First-principles data

Calculations on spinel cobalt manganite with r2SCAN+U (remark: the magnetic order is undecided) yield a largest atom-resolved magnetic moment of 3.33 μB, a J_s of 0.00 T and an energy gain of the FM state over the most stable alternative spin configuration of -57 meV per magnetic atom. Measurements on CoMn2O4 (spinel) find a saturation moment per atom of 0.014 μB (4 K).

With OFR2, we obtain for MnCo3Ga4 (space group #229) (remark: the magnetic order is undecided) a largest atom-resolved magnetic moment of 1.47 μB, a J_s of 0.06 T, a magnitude of the spin polarization at the Fermi level of 58 % and an energy gain of the FM state over the most stable alternative spin configuration of 6 meV per magnetic atom.

With r2SCAN+rVV10, we obtain for KTh2Ga2Ge2N2 (space group P-3m1) (remark: the magnetic order is undecided) a largest atom-resolved magnetic moment of 0.07 μB, a J_s of 0.03 T and a magnitude of the spin polarization at the Fermi level of 4 %.

With r2SCAN+U, we obtain for CuMgO2 (space group #67) a largest atom-resolved magnetic moment of 0.62 μB, a J_s of 0.00 T and an energy gain of the FM state over the most stable alternative spin configuration of -101 meV per magnetic atom.

Calculations on nickel gallium sulfide (space group #164) with r2SCAN+rVV10 yield a largest atom-resolved magnetic moment of 1.41 μB, a J_s of 0.00 T and an energy gain of the FM state over the most stable alternative spin configuration of -10 meV per magnetic atom.

With r2SCAN, we obtain for iron diboride (space group #166) a largest atom-resolved magnetic moment of 1.59 μB, a J_s of 0.00 T, a magnitude of the spin polarization at the Fermi level of 0.00 % and an energy gain of the FM state over the most stable alternative spin configuration of -7 meV per magnetic atom.

With r2SCAN, we obtain for Gd8AuGa7O24 (space group P-1) (remark: the magnetic order is undecided) a largest atom-resolved magnetic moment of 6.87 μB, a J_s of 0.00 T and an energy gain of the FM state over the most stable alternative spin configuration of -2 meV per magnetic atom.

With r2SCAN+U, we obtain for FeAsO3 (space group #12) a largest atom-resolved magnetic moment of 3.81 μB, a J_s of 0.00 T and an energy gain of the FM state over the most stable alternative spin configuration of -30 meV per magnetic atom.

With r2SCAN+rVV10, we obtain for MoZn3In8Sn4Sb15Se (space group #8) (remark: the magnetic order is undecided) a largest atom-resolved magnetic moment of 1.92 μB, a J_s of 0.03 T and an energy gain of the FM state over the most stable alternative spin configuration of 0.0 meV per magnetic atom.

With r2SCAN+rVV10, we obtain for SnNbS3 (space group P-1) a largest atom-resolved magnetic moment of 0.37 μB, a J_s of 0.00 T, a magnitude of the spin polarization at the Fermi level of 0.00 % and an energy gain of the FM state over the most stable alternative spin configuration of -16 meV per magnetic atom.

Calculations on Y6ThIr6 (space group #107) with r2SCAN (remark: the magnetic order is undecided) yield a largest atom-resolved magnetic moment of 0.23 μB, a J_s of 0.01 T, a magnitude of the spin polarization at the Fermi level of 12 % and an energy gain of the FM state over the most stable alternative spin configuration of -3 meV per magnetic atom.

With r2SCANh, we obtain for Co4Mn3CrS8 (space group #81) a largest atom-resolved magnetic moment of 4.24 μB, a J_s of 0.25 T and an energy gain of the FM state over the most stable alternative spin configuration of -168 meV per magnetic atom.